DFT results

crystal & case & functional & remark & isotropic hyperfine constant A$_{iso}$ of ¹¹⁵In [MHz] & principal hyperfine parameter A$_{ii}$ of ¹¹⁵In (smallest in magnitude) [MHz] & ¹¹⁵In HFCC (intermediate-magnitude principal component) [MHz] & ¹¹⁵In HFCC (largest-magnitude principal component) [MHz] \\
\hline
amorphous InGaZnO4 (cooled at 3 K/ps) & In atom (neighbours O at 2.08, 2.12, 2.13, 2.15, 2.22 and 2.25 Å; nearest metal Ga at 2.93 Å; 6.33 Å from the defect) at an O vacancy holding one H (charge 0; as H on metal; the missing O was bonded to 1 In and 2 Ga; nearest metals Ga at 1.8 Å, Ga at 2.2 Å, In at 2.4 Å, In at 3.2 Å and In at 3.7 Å) & HSE06 on r²SCAN geometries & not checked against measurements; a learned potential made the glass; it may ionize in a larger cell; this method's Ga and In couplings were 30 to 70% too small in two measured radicals; the isotropic part lacks core polarization; this form is never the stable one in HSE06 & 135 & 133 & 134 & 138 \\
amorphous indium gallium oxide with an atomic In:Ga ratio of 1:1 & In atom (neighbours O at 2.14, 2.14, 2.15, 2.15 and 2.19 Å; nearest metal Ga at 3.02 Å; 7.16 Å from the defect) at an O vacancy holding one H (charge 0; as H on metal; the missing O was bonded to 1 In and 2 Ga; nearest metals Ga at 1.8 Å, In at 2.1 Å, Ga at 2.8 Å, In at 3.5 Å and Ga at 3.7 Å) & HSE06 on r²SCAN geometries & not checked against measurements; a learned potential made the glass; it may ionize in a larger cell; this method's Ga and In couplings were 30 to 70% too small in two measured radicals; the isotropic part lacks core polarization; this form is never the stable one in HSE06 & 80.0 & 78.0 & 78.0 & 83.0 \\